DFT results

Calculations on calcium indium sulfide (CaIn2S4) (Imma, #74) with a fit to the RPA's screening (on r2SCAN's bands) yield an inverse range of the screening of 1.23 Å⁻¹.
With DFT (r2SCAN), we obtain for a (0001)-oriented In3 Mg1 Tm5 surface (P63/mcm, #193) a surface energy of 1.19 J/m².
Calculations on the (40-1) surface of eta2-CuAl (C2/m) with DFT (r2SCAN) yield a work function of 4.43 eV.
Calculations on Al12 Mo1 (Im-3, #204) with r2SCAN+rVV10 yield a bulk modulus of 97 GPa.
With hybrid DFT (HSE06), we obtain for Ge1 Mg2 N4 Si1 (Pc, #7) a theoretical least direct gap of 5.11 eV, a density of 3.83 g/cm³ and an energy above competing phases of 3 meV/atom.
With DFT (r2SCAN), we obtain for the (20-21) surface of BaPt3Au2 (P6/mmm) a work function of 4.12 eV.
Calculations on tetragonal La-1111 with DFT (r2SCAN) yield a largest atomic moment of 2.91 μB, a magnetisation of 0.00 T and a lead of parallel spins over the best other order of -332 meV per magnetic atom. Experiment gives LaFeAsO (P4/nmm) an ordered moment of 0.63 μB (for Fe, neutron scattering).
With DFT (r2SCAN), we obtain for As1 La3 S3 (P213, #198) a bulk modulus of 73 GPa.
With r2SCAN+rVV10, we obtain for Hg3 Rb2 Se4 (Ibam, #72) a density of 6.64 g/cm³, an energy above competing phases of -44 meV/atom and a cohesive energy of 2.35 eV/atom.
Calculations on zinc oxysulfate (Zn3O(SO4)2) (C2/c, #15) with r2SCAN+U, scaled to measurement yield an energy of Mn²⁺'s emission from r2SCAN+U of 1.69 eV.
Calculations on Ag1 Cu1 Sn1 Te4 Zn1 (I-4, #82) with DFT (r2SCAN) yield a volume of 30.4 Å³ per atom.
With hybrid DFT (HSE06), we obtain for Mg1 Mo2 O4 (Fd-3m, #227) a net magnetic moment of 0.00 μB per atom.
With DFT (r2SCAN), we obtain for Gd7 In1 Nb8 O32 (C2, #5) a volume of 12.6 Å³ per atom.
Calculations on C1 Nb2 Ti1 (C2/m, #12) with DFT (r2SCAN) yield a net magnetic moment of 0.00 μB per atom.
Calculations on a (110)-oriented Ge2 Ni1 Rh1 surface (Pmc21, #26) with the study of adsorption in HSE06+D4 (starting from r2SCAN's structures) yield an adsorption energy of CO by HSE06+D4 of -1.51 eV.
Calculations on a (10-10)-oriented Cu1 Ni1 Sb2 surface (P-3m1, #164) with the study of adsorption in BEEF-vdW (on RPBE's structures) yield a spread of the adsorption energy of OH over BEEF-vdW's ensemble of 0.13 eV, a spread of the adsorption energy of Cl over BEEF-vdW's ensemble of 0.13 eV and a spread of the adsorption energy of Cl less that of OH over BEEF-vdW's ensemble of 0.05 eV.
Calculations on La7Ga16OsO36 (Cm) with hybrid DFT (HSE06) yield a theoretical band gap of 2.28 eV.
Calculations on a (010)-oriented Hg3 Mg8 Re1 S12 surface (P1, #1) with DFT (r2SCAN) yield a surface energy of 0.49 J/m².
With r2SCAN+rVV10, we obtain for Cs2PdAuBr6 (I4/mmm) a volume of 30.2 Å³ per atom.
With RPA, on RPBE's structures, we obtain for a (001)-oriented Al1 Ni2 Si1 surface (P21, #4) an adsorption energy of CO in the RPA of -1.12 eV.
Calculations on Ag3 As1 Se4 (Pmn21, #31) with DFT (r2SCAN) yield an electronic permittivity by r2SCAN of 10.58.
With DFT (r2SCAN), we obtain for a (0001)-oriented Ge6 In1 Te8 surface (R-3, #148) (remark: on (0001), O next to Ge, H to Te) a barrier to splitting adsorbed H2O in r2SCAN of 0.93 eV, a barrier to splitting gaseous H2O in r2SCAN of 0.71 eV, an energy of H2O's fragments side by side in r2SCAN of 0.61 eV and a transition-state energy for splitting H2O in r2SCAN of 0.714 eV.
With DFT (r2SCAN), we obtain for InGa3O6 (P-1) a density of 6.13 g/cm³, an energy above competing phases of 12 meV/atom and a cohesive energy of 4.81 eV/atom.
With DFT (r2SCAN), we obtain for Fe3 Mn13 (P4/mmm, #123) a volume of 13.2 Å³ per atom.
Calculations on Ta3Si (P42/n) with r2SCAN+rVV10 yield a shear modulus of 98 GPa and a Young's modulus of 257 GPa.
Calculations on a (011)-oriented Hf1 In16 O40 Pb7 surface (Fmm2, #42) with DFT (r2SCAN) yield a surface energy of 1.00 J/m².
Calculations on FeCo4Al (P3m1) with DFT (r2SCAN) yield a density of 7.76 g/cm³, an energy above competing phases of 35 meV/atom, a cohesive energy of 4.75 eV/atom and a states at Fermi level of 0.63 per eV per atom.
With DFT (r2SCAN), we obtain for Ca1 Ge4 Ni6 (P-6m2, #187) a formation energy of -0.40 eV per atom.
Calculations on O5 Rb1 Ta1 Ti1 (Pnma, #62) with DFT (r2SCAN) yield a bulk modulus of 79 GPa.
With r2SCAN+rVV10, we obtain for chalcopyrite CuBSe2 (I-42d, #122) (no spin) a theoretical band gap of 1.66 eV.
Calculations on rhombohedral lithium niobate (R3c, #161) with DFT (r2SCAN) yield a bulk modulus of 117 GPa. Experimentally, it has a bulk modulus of 112 GPa.
Calculations on Ba1 H5 La1 (I41md, #109) with DFT (r2SCAN) yield a net magnetic moment of 0.00 μB per atom.